{"compound": "CaTi2O4", "space_group": "Pnma, orthorhombic", "method": "r2SCAN+U shifted to the HSE06 gap", "theoretical optical absorption onset relative to E_g [eV]": 0.20, "lowest photon energy with direct absorption coefficient α_dir ≥ 10 μm⁻¹ [eV]": 4.26, "α_dir(589 nm) [per μm]": 0.00, "photovoltaic efficiency limit of a 0.5 μm film from direct optical transitions [%]": 13.9}
{"compound": "Ag3VSe4", "space_group": "Pmn21, orthorhombic", "method": "r2SCAN+rVV10 shifted to the HSE06 gap", "theoretical optical absorption onset relative to E_g [eV]": 0.37, "lowest photon energy with direct absorption coefficient α_dir ≥ 10 μm⁻¹ [eV]": 1.57, "α_dir(589 nm) [per μm]": 36, "photovoltaic efficiency limit of a 0.5 μm film from direct optical transitions [%]": 22.4}
{"compound": "Sr3CoRuO6", "space_group": "C2/c", "method": "r2SCAN+U shifted to the HSE06 gap", "theoretical optical absorption onset relative to E_g [eV]": 0.11, "lowest photon energy with direct absorption coefficient α_dir ≥ 10 μm⁻¹ [eV]": 3.84, "α_dir(589 nm) [per μm]": 0.00, "photovoltaic efficiency limit of a 0.5 μm film from direct optical transitions [%]": 15.2}
{"compound": "Cu2GeSe2S", "space_group": "Cmc21, orthorhombic", "method": "r2SCAN shifted to the HSE06 gap", "theoretical optical absorption onset relative to E_g [eV]": 0.04, "lowest photon energy with direct absorption coefficient α_dir ≥ 10 μm⁻¹ [eV]": 1.64, "α_dir(589 nm) [per μm]": 19, "photovoltaic efficiency limit of a 0.5 μm film from direct optical transitions [%]": 30.0}
{"compound": "FeSeS", "space_group": "Pmn21", "method": "r2SCAN shifted to the HSE06 gap", "theoretical optical absorption onset relative to E_g [eV]": 0.80, "lowest photon energy with direct absorption coefficient α_dir ≥ 10 μm⁻¹ [eV]": 2.62, "α_dir(589 nm) [per μm]": 0.00, "photovoltaic efficiency limit of a 0.5 μm film from direct optical transitions [%]": 7.2}
{"compound": "K2NaRuF6", "space_group": "P21/c, monoclinic", "method": "r2SCAN shifted to the HSE06 gap", "theoretical optical absorption onset relative to E_g [eV]": 1.40, "lowest photon energy with direct absorption coefficient α_dir ≥ 10 μm⁻¹ [eV]": 7.40, "α_dir(589 nm) [per μm]": 0.00, "photovoltaic efficiency limit of a 0.5 μm film from direct optical transitions [%]": 0.3}
{"compound": "MgV3(SO4)6", "space_group": "P1, triclinic", "method": "r2SCAN+U shifted to the HSE06 gap", "theoretical optical absorption onset relative to E_g [eV]": 0.01, "lowest photon energy with direct absorption coefficient α_dir ≥ 10 μm⁻¹ [eV]": 1.94, "α_dir(589 nm) [per μm]": 18, "photovoltaic efficiency limit of a 0.5 μm film from direct optical transitions [%]": 15.6}
{"compound": "Li5GeP3", "space_group": "P21/c, monoclinic", "method": "r2SCAN shifted to the HSE06 gap", "theoretical optical absorption onset relative to E_g [eV]": 0.51, "lowest photon energy with direct absorption coefficient α_dir ≥ 10 μm⁻¹ [eV]": 2.40, "α_dir(589 nm) [per μm]": 2.8, "photovoltaic efficiency limit of a 0.5 μm film from direct optical transitions [%]": 15.9}
{"compound": "CsNaMnCl6", "space_group": "P312, trigonal", "method": "r2SCAN+U+rVV10 shifted to the HSE06 gap", "theoretical optical absorption onset relative to E_g [eV]": 0.10, "lowest photon energy with direct absorption coefficient α_dir ≥ 10 μm⁻¹ [eV]": 2.80, "α_dir(589 nm) [per μm]": 0.00, "photovoltaic efficiency limit of a 0.5 μm film from direct optical transitions [%]": 11.8}
{"compound": "Ag2Mn(BO3)2", "space_group": "R-3, rhombohedral", "method": "r2SCAN+U shifted to the HSE06 gap", "theoretical optical absorption onset relative to E_g [eV]": 0.00, "lowest photon energy with direct absorption coefficient α_dir ≥ 10 μm⁻¹ [eV]": 2.78, "α_dir(589 nm) [per μm]": 0.00, "photovoltaic efficiency limit of a 0.5 μm film from direct optical transitions [%]": 8.8}
{"compound": "Ti3SIBr6", "space_group": "P3m1, trigonal", "method": "r2SCAN+U+rVV10 shifted to the HSE06 gap", "theoretical optical absorption onset relative to E_g [eV]": 0.26, "lowest photon energy with direct absorption coefficient α_dir ≥ 10 μm⁻¹ [eV]": 3.55, "α_dir(589 nm) [per μm]": 0.00, "photovoltaic efficiency limit of a 0.5 μm film from direct optical transitions [%]": 15.8}
{"compound": "LaNb7O12", "space_group": "P21/c, monoclinic", "method": "r2SCAN shifted to the HSE06 gap", "theoretical optical absorption onset relative to E_g [eV]": 0.25, "lowest photon energy with direct absorption coefficient α_dir ≥ 10 μm⁻¹ [eV]": 1.79, "α_dir(589 nm) [per μm]": 16, "photovoltaic efficiency limit of a 0.5 μm film from direct optical transitions [%]": 26.7}